- aqueous reaction CH3C(O)OOH + H14Si9 (SMILES [SiH2]1[SiH]2[SiH2][SiH]3[SiH2][SiH]1[SiH2][SiH]3[SiH2]2) → CH3COOH + H14OSi9 (SMILES O[Si]12[SiH2][SiH]3[SiH2][SiH]([SiH2][SiH]1[SiH2]3)[SiH2]2), undissociated species, c = 1 mol/L, pure H2O as implicit solvent only: ωB97M-V/C-PCM//B3LYP-D4 (remark: checked against only a few measurements) reaction Gibbs energy ΔrG at 25 °C -393.4 kJ mol⁻¹
- oxidation of the Si–Ge bond in Si(GeH3)(OH)2-GeH3 (a cluster model of SiGe) by aqueous H2O2 in the presence of H3O⁺, stepwise oxidation mechanism, with 3 additional explicit waters, etchant as a preformed complex at 1 M: PBE0-D3(BJ)/SMD//B3LYP-D4 (remark: this method missed its lab check; ωB97M-V's barriers for Ge and SiGe are far above those from measured etch rates) activation free energy at 25 °C (largest rise from the reactants or any earlier minimum) 64.7 kJ mol⁻¹, log₁₀(k_TST/s⁻¹) per bond (25 °C, [preassociated etchant] = 1 M) 1.5